DFT results

SiO2 on the polar faces of 4H-SiC (model 3), O atom (bonded to 1 C at 1.46 Å and 1 Si at 1.65 Å with an angle of 110°; 0.6 Å into the amorphous SiO2 from the interface at the C face (000-1) of 4H-SiC) in a stack
functional: HSE06 ΔSCF
remark: atoms' shifts narrowly missed their lab check; one small model of the interface
EB − ⟨EB⟩ for O 1s (average taken inside the amorphous SiO2): -0.91 eV

Al2O3/In0.5Ga0.5As(001) with the substrate ending in a cation plane, O atom (bonded to 4 Al at 1.80 to 2.08 Å; 4.2 Å from the defect's centre; 4.2 Å into the amorphous Al2O3 from the interface) at an O vacancy (charge +2; 3.3 Å into the amorphous Al2O3 from the interface) in a stack
functional: HSE06 ΔSCF
remark: atoms' shifts narrowly missed their lab check; one small model of the interface; the alloy is an ordered stand-in
O 1s CLS vs. mean BE inside defect-free a-Al2O3: 1.55 eV

ZnO (zinc oxide), Mg_{Zn}–Mg_{Zn} complex, charge 0, atom: O with 2 Mg at 1.96 Å and 2 Zn at 1.97 Å, 2.0 Å from the defect
functional: HSE06 ΔSCF on r²SCAN geometries
remark: such values missed their lab check
ΔEB(O 1s) relative to the perfect crystal: -0.12 eV

low-density non-crystalline InGaZnO4 (mass density 5.24 g/cm³), O atom (neighbours Ga at 1.80 Å (which has 4 O), Zn at 1.93 Å (4 O), Zn at 1.93 Å (4 O); 2.57 Å from the defect) at an O vacancy holding one H (charge +1; as H on metal; the missing O was bonded to 1 Ga and 2 Zn; nearest metals Ga at 1.6 Å, Zn at 2.0 Å, Zn at 2.1 Å, Zn at 3.4 Å and Ga at 3.6 Å)
functional: r²SCAN ΔSCF
remark: not checked against measurements; a learned potential made the glass; without the cell's charged background, about 0.2 eV higher per unit of positive charge
O 1s core-level shift (CLS) from the mean O binding energy in the pristine film: 0.30 eV